We ran PBEsol on AlSnS2 (R-3m) and found that its near-Fermi-level density of states (DOS, window half-width ≈ 0.2 eV) is 0.176 states/eV per atom, its mean carrier speed at the Fermi energy is 8.675 10⁵ m/s, its polycrystalline shear modulus in the Voigt-Reuss-Hill approximation is 26.97 GPa, its Hill Young's modulus E<sub>H</sub> is 71.66 GPa, its elastic stiffness coefficient c<sub>11</sub> is 124.2 GPa and its elastic stiffness coefficient c<sub>12</sub> is 42.32 GPa.